RPBE//r2SCAN+rVV10 gives the reaction O-H* + (O)2Zr(C5H5)(NMe2)* → (O)3Zr(C5H5)* + HNMe2 (later ligand exchange; following O-H* + ZrCp(NMe2)3 → O-Zr(C5H5)(NMe2)2* + HNMe2 and then O-H* + O-Zr(C5H5)(NMe2)2* → (O)2Zr(C5H5)(NMe2)* + HNMe2; the grafted Zr is bonded to three O of the surface) on hydroxylated m-HfO₂(001) slab carrying 7.6 bridging OH groups per square nanometre (1.06 nm² cell) (remark: r2SCAN+rVV10 missed its lab check on barriers; a higher saddle may lie on the way) a reaction barrier of 0.51 eV and a reverse energy barrier from the product state before desorption of 0.43 eV.

r2SCAN on HSE06 geometries gives the Ta_Hf–V_O complex in HfZrO₄ (space group #7) (polar orthorhombic phase, Hf and Zr in alternate (001) planes, charge 0, spin 1/2, on the O site with 2 Hf and 2 Zr at a mean 2.19 Å, about C1 symmetry, nucleus: O with 2 Zr at 2.02 to 2.18 Å and 1 Hf at 2.08 Å, 3.5 Å from the atom with the most spin) (remark: in a test radical the isotropic part was over 25% off the all-electron value) a ¹⁷O isotropic hyperfine coupling constant of -14.4 MHz and a ¹⁷O anisotropic HFCC A_aniso (A∥ = A_iso + 2A_aniso) of -2.91 MHz.

rev-vdW-DF2 predicts that the band of the bend of OH bonded to Si (mixed with the Si-O stretch of OH bonded to Si; the higher in wavenumber of 2 such; one mode per cell) at the reacting site before the step O-HfCl3* + iPrOH → O-HfCl2(OiPr)* + HCl (earlier: HfCl4 binds at O-H and loses Cl as HCl) on hydroxylated α-cristobalite SiO₂(101) (single silanols, 4.9 OH/nm²) (1.6 nm² cell) (remark: not checked against measurements) has an integrated IR absorption intensity per cell, polarised along the surface normal of 63 km/mol.

r2SCAN on r2SCAN+rVV10 geometries predicts that a surface Cu atom (bonded to 9 Cu, and to B of the adsorbate; level with the adsorbate-free surface's top heavy atom; one of 2 alike) beside the adsorbed product of the step BCl3 → BCl2* + Cl* on clean (111) surface of copper (coverage 1.14 per nm²) (remark: the product may have lower forms) has a Cu Bader charge (ground state) of 0.01 e, a net Bader charge of the core-ionized copper atom, core-hole charge included of 0.49 e and a range of initial-state Cu 2p3/2 core-level shifts among like atoms (max − min) of 0.07 eV.

ωB97M-V/SMD//B3LYP-D4 predicts that the third transition state in the aqueous cleavage of the Si-O bond of SiF3-OAl(OH)3⁻ (a cluster model of a silicate of Al) by acid hydrolysis with H3O⁺ (3 further explicit waters, etchant at 1 mol/L, associative path; at this point: Si-O breaks) has a WBI of the Si–O bond to the leaving group of 0.07, an IAO-derived charge of the silicon center of 2.10 e and a charge of the departing O atom in the intrinsic atomic orbital basis of -0.95 e.

r2SCAN with semicore states gives an O atom (bonded to 4 Zn at 1.89 to 2.07 Å) in amorphous Ga-Zn oxide (Ga:Zn = 2:1) (defect-free, quenched sample 7) (remark: such values missed their lab check; a learned potential made the glass) an electric quadrupole coupling constant C_Q of the O-17 nucleus of -3.56 MHz.

DD-PBE0 on HSE06 geometries predicts that the point defect Mo_Zn in zincite (ZnO) (charge +2, spin 1, about C3v symmetry, nucleus: Zn with 4 O at 1.93 to 2.05 Å, 3.36 Å from the atom with the most spin, mean of 6 alike) (remark: the isotropic part lacks core polarization) has an a_iso(⁶⁷Zn) of 1.70 MHz and a ⁶⁷Zn dipolar hyperfine coupling T (A∥ = a_iso + 2T) of 0.15 MHz.

r2SCAN+rVV10 gives the band of the antisymmetric deformation of CH3 bonded to two Mo and Pt (mixed with the antisymmetric deformation of CH3 bonded to Pt; the higher in wavenumber of 2 such; one mode per cell) at the reacting site after the step Pt(MeCp)Me3 → Pt(MeCp)Me2* + Me* on clean (110) surface of molybdenum (1.1 nm² cell) (remark: other bonds also changed, which the equation doesn't show; the product may have lower forms) a weight of the assigned motion in the band of 65 %.

PBEsol ΔSCF on r2SCAN geometries gives the Cd_Ga–Sn_Ga complex in hexagonal GaN (charge 0, atom: N with 2 Ga at 1.91 Å, 1 Sn at 2.01 Å and 1 Cd at 2.21 Å, 2.0 Å from the defect) (remark: such values missed their lab check) a ΔBE(N 1s) vs. defect-free bulk of -0.21 eV.

LAK with a full core hole on r2SCAN geometries predicts that an O atom (neighbours Ga at 1.82 Å (which has 5 O), In at 2.10 Å (5 O), In at 2.21 Å (5 O)) in amorphous InGaO_x (In/Ga = 1/2) (defect-free, quenched sample 8, 1 eV broadening, energy scale calibrated to ZnO's measured peak) (remark: such values missed their lab check; a learned potential made the glass) has a rising-edge energy at 0.25 Mb in the O K-edge absorption spectrum of 532.06 eV, an E_centroid (O K-edge XAS, 528–548 eV) of 538.16 eV, an O K-edge NEXAFS peak position (1st of 4) of 533.5 eV, an energy of the 2nd of 4 peaks in the O K-edge XANES of 535.9 eV, an O K-edge absorption peak energy (3rd of 4 peaks) of 538.4 eV and an energy of the 4th of 4 peaks in the oxygen K-edge X-ray absorption spectrum of 545.8 eV.

r2SCAN+rVV10 predicts that a top Al atom (originally bonded to 3 O) carrying 3 SCH3 (the surface has 3 H on its O atoms) on bare α-Al2O3(0001) (1.37 nm² cell) has an atomic charge of Al from Bader analysis of 2.49 e, a total ligand charge by Bader partitioning of -2.36 e, a Δz(Al), outward positive of 1.18 Å, a shortest bond distance from the Al atom to the surface of 1.92 Å and a remaining back-bond count of the Al atom to the surface of 3.

RPBE//rev-vdW-DF2 gives Cl loss from Al(CH₃)₂Cl* to give Al(CH₃)₂* and Cl* on the Al-terminated (110) facet of Al₃Ta already carrying 15.1 F adatoms per nm² (1.4 nm² cell) (remark: the layer has a lower arrangement that the search missed; the surface itself rearranges; counts from the reactant's rearranged layer; the search may have missed a lower arrangement of the layer; may include a further rebuilding of the surface; any barrier to entering the layer is left out) an apparent activation energy relative to the gas-phase reactant of -0.87 eV.

scalar-relativistic r2SCAN gives the isolated neutral Hf–Tl diatomic system (lowest electronic state found, spin-unrestricted) a number of unpaired electrons (nα − nβ) at r = 0.45 Å of 1, a number of unpaired electrons (nα − nβ) at r = 0.5 Å of 3, a number of unpaired electrons (nα − nβ) at r = 0.6 Å of 3, a number of unpaired electrons (nα − nβ) at r = 0.7 Å of 3, a number of unpaired electrons (nα − nβ) at r = 0.8 Å of 3 and a number of unpaired electrons (nα − nβ) at r = 0.9 Å of 3.

r2SCAN predicts that F_O-doped TiO₂ anatase (I41/amd) at 0.781% O-site occupancy (4.6×10^20 cm^-3) (periodic array of neutral dopants, at the undoped r2SCAN lattice) (remark: not checked against measurements) has a Δ(EF − E_CBM) on switching on spin-orbit coupling for the pristine host in the rigid-band approximation (RBA) at the same n-type carrier density of 0.000 eV.

harmonic transition-state theory on r2SCAN+rVV10//rev-vdW-DF2 gives HCOOH* → HCOO* + H* on Ir(211) with 1.6 hfac ligands per nm² preadsorbed (1.82 nm² cell, hfac: hexafluoroacetylacetonate) (remark: the same calculation in rev-vdW-DF2 missed its lab check on clean surfaces' barriers) a log10(k1/s⁻¹), forward step, T = 200 °C of 9.6, a log10(k1/s⁻¹), forward step, T = 300 °C of 10.2, a log10(k1/s⁻¹), forward step, T = 400 °C of 10.6 and a log10 kb (s⁻¹ per site, unit coverages) at 300 °C of 1.2.

LC-ωPBE-D3(BJ)/SMD//B3LYP-D4 gives Cd(OH)(H₂O)₂–SH + H₃O⁺(aq) (Cd–S acid hydrolysis, CdS cluster model) (3 further explicit waters, etchant at 1 mol/L, hydrolysis) (remark: this method missed its lab check; the metal has fewer neighbors than in many solids, so may react far more easily than its film; the metal may hold too few waters; ωB97M-V's barriers on metals are below measured ones) a maximum Gibbs energy rise from the reactants or any minimum to a later transition state at 25 °C of 55.4 kJ mol⁻¹ and a log10 of the per-bond transition state theory rate in s⁻¹ at 25 °C in 1 M etchant of 3.1.

r2SCAN+rVV10 predicts that a surface Si atom (bonded to 6 Ni and Si, and to Hf of the adsorbate; 1.4 Å below the adsorbate-free surface's top heavy atom) beside intact adsorbed HfI4 on pristine NiSi(010) in the Pnma setting with b as the smallest lattice parameter (coverage 0.89 per nm²) (remark: the thin slab distorts; the surface is metastable, as it has a lower form; partly dissociated, with a bond stretched by over 18%; at best metastable, as a reacted form is lower) has a shortest Si–Ni bond length of 2.28 Å, a length of the longest silicon–nickel bond of 2.52 Å, a d(Si–Si) of 2.56 Å and a bond length between surface Si and adsorbate Hf of 3.06 Å.

r2SCAN gives C on O's site in monoclinic ZrO2 (space group P21/c) (on the O site with 3 Zr neighbours at a mean 2.09 Å, net spin 0 μB at charge +4 and 1 μB at charge +3) (remark: it has rearranged away from the named sites; this method missed its lab check) a (4+/3+) defect level above the top of the valence band of 1.78 eV and a (4+/3+) defect level below the bottom of the conduction band of 2.37 eV.

DD-PBE0 on HSE06 geometries predicts that the Al_Mg–Ti_Mg complex in MgO (space group #225) (charge +1, spin 1, about C2v symmetry, nucleus: O with 5 Mg at 2.05 to 2.11 Å and 1 Ti at 2.17 Å, 2.17 Å from the atom with the most spin, mean of 2 alike) has a ¹⁷O isotropic hyperfine coupling constant of 0.90 MHz, a ¹⁷O anisotropic HFCC A_aniso (A∥ = A_iso + 2A_aniso) of -1.52 MHz, a ¹⁷O quadrupole coupling constant of 0.27 MHz and a net unpaired spin inside the atomic Voronoi polyhedron of 0.046 electrons.

LAK on r2SCAN geometries gives an O atom (bonded to 2 In, 1 Ga and 1 Zn; 2.98 Å from the defect) at interstitial H (charge -1; as a hydroxyl; nearest metals In at 2.6 Å, In at 2.6 Å, Ga at 2.7 Å, Ga at 2.8 Å and Ga at 3.0 Å) in amorphous 1:2:1 indium-gallium-zinc oxide (remark: such values missed their lab check; a learned potential made the glass; metals trap two of the electrons, and in HSE06 such forms are almost never as stable as charge +1; includes a lasting rearrangement of the glass) an electric quadrupole coupling constant C_Q of the O-17 nucleus of -2.29 MHz.

r2SCAN on HSE06 geometries predicts that Ag on Ti's site in rutile TiO2 (space group P42/mnm) (charge -2, spin 1/2, about C2h symmetry, nucleus: O with 2 Ti at 1.81 to 1.85 Å and 1 Ag at 2.30 Å, 2.3 Å from the atom with the most spin, mean of 2 alike) (remark: the sign means little, as η is near 1) has a ¹⁷O quadrupole coupling constant of 1.03 MHz.

r2SCAN ΔSCF predicts that a metal with a share of the trapped electrons at an O vacancy holding one H (charge -1; with two electrons trapped on metals) in a-InGaZnO₄ at a low density of 5.53 g/cm³ (remark: not checked against measurements; a learned potential made the glass; some sites may ionize in a larger cell; some sites aren't minima in HSE06; some sites include a lasting rearrangement of the glass; most sites are probably less stable than at charge +1) has an In 3d ΔBE spread (1σ over the 32 selected sites that are In) of 0.28 eV and a Zn 2p ΔBE spread (1σ over the 12 selected sites that are Zn) of 0.39 eV.

r2SCAN gives O vacancy with added H near the amorphous SiO₂/amorphous InGaZnO₄ interface (3.1 Å into the amorphous InGaZnO4 from interface 2) (remark: one site in one model; a lower structure may be missing; the passivant doesn't stay bonded at the defect; an unsure charge correction; its depth differs with its charge; not checked against measurements) a H binding energy relative to interstitial H 6.0 Å into a-InGaZnO₄, positive if bound, EF at the VBM of a-InGaZnO₄ of -0.23 eV and an E_bind (> 0 if bound) relative to interstitial H 6.0 Å into amorphous InGaZnO₄, EF at mid-gap (a-InGaZnO₄) of -0.23 eV.

transition-state theory on rev-vdW-DF2//r2SCAN+rVV10 predicts that the etch step (*N)2(*NH)GeF + HCl(g) → (*N)2GeClF···*NH2 (HCl adding across the Ge-N back bond (to *NH); Ge in place of the reacting Si atom) on β-Si3N4(0001) with 6.0 NH2 and 6.0 NH per nm² (1.50 nm² cell) (remark: r2SCAN+rVV10 missed its lab check on barriers; a higher saddle may lie on the way; a proton is already shared or passed in the adsorbed state) has a common logarithm of the rate coefficient in s⁻¹ for crossing the barrier from the adsorbed state at 25 °C of -6.0, a common logarithm of the rate coefficient in s⁻¹ for crossing the barrier from the adsorbed state at 250 °C of 2.2 and a common logarithm of the rate coefficient in s⁻¹ for crossing the barrier from the adsorbed state at 600 °C of 6.6.

r2SCAN-D4/SMD//B3LYP-D4 with no outer waters and a literature proton hydration energy gives [La(C₂HO₄)(H₂O)₇]²⁺(aq) ⇌ [La(C₂O₄)(H₂O)₇]⁺(aq) + H⁺(aq) (ligand, in any protonation state: oxalate) (remark: the same calculation in ωB97M-V/SMD missed its lab check; the method's mean absolute error on like measurements is 4.0 log units) an acid dissociation constant (pKa) at 25 °C of 0.2.

r2SCAN predicts that the B_Si–O_N complex in Si₂N₂O (space group #36) (in its lowest form at each charge) (remark: not checked against measurements) has a relaxation volume ΔV_rel of the 0 charge state of -6.6 Å³, a slope of the defect formation energy versus biaxial strain in the (001) plane (tensile positive) for charge state 0 of 74 meV/% and a strain derivative of the defect formation energy under uniaxial tension along [100], charge state 0 of 39 meV/%.

PBEsol predicts that the band of the in-plane vibration of H bonded to three Co (the lower in wavenumber of 2 such; one mode per cell) at the reacting site after the step EtSH → SEt* + H* (EtSH dissociates at a bond to H) on bare Co(0001) (0.8 nm² cell) (remark: not checked against measurements; the product may have lower forms) has an integrated IR absorption intensity per cell, polarised along the surface normal of 0.0 km/mol.

r2SCAN+rVV10 predicts that a gain peak (mostly the Si-H stretch of SiH bonded to three Si) in the infrared difference spectrum (after less before, reacting groups only, field normal to the surface, 20 cm-1 line width) of the step SiH3Cl(g) → SiH2Cl* + H* (at the two atoms of one dimer (bare Si and bare Si)) on clean Si(001)-2×1 (2.4 nm² cell) (remark: not checked against measurements; the product may have lower forms) has an integrated absorption intensity A gained per cell, as for one IR line of equal height of 9.3 km/mol.

HSE06 on r2SCAN geometries gives an In atom (bonded to 5 O; 3.12 Å from the defect) at interstitial H (charge +1; as a hydroxyl; nearest metals Zn at 2.3 Å, Zn at 2.3 Å, Zn at 2.6 Å, In at 2.6 Å and In at 2.8 Å) in amorphous InZnO_x (In/Zn = 1/1) (remark: such values missed their lab check, which had only other elements; a learned potential made the glass) a C_Q(¹¹⁵In) of 301 MHz.

r2SCAN predicts that La,Cl-codoped polar orthorhombic Hf₀.₅Zr₀.₅O₂ (Pca2₁) with La on 6.25% of cation sites and Cl on 3.12% of anion sites (stress-free, one quasi-random Hf15Zr15La2O62Cl2 cell, uniform polarization reversal through the tetragonal structure) (remark: the same calculation in r2SCAN+rVV10 missed its lab check; the tetragonal structure is distorted; real films switch at far lower fields) has an intrinsic Ec from the steepest slope of the path (forward) of 14.5 MV/cm and a backward-switching intrinsic Ec, from the steepest gradient of the energy–polarization path of 13.2 MV/cm.

r2SCAN gives CeO₂ (space group #225) (fluorite-type structure, in tension along [100], other stresses relaxed) (remark: run without spin, though a magnetic state lies lower at the highest stress) a stored elastic energy at 1% elongation of 1.3 meV atom⁻¹, a stored elastic energy at 2.5% elongation of 8.0 meV atom⁻¹ and a stored elastic energy at 5% elongation of 31.4 meV atom⁻¹.

r2SCAN gives the point defect Hf_Ti in Ti (space group #194) a Hf site moment, m(Hf) of 0 μ_B and a closest Hf-Ti contact of 2.92 Å.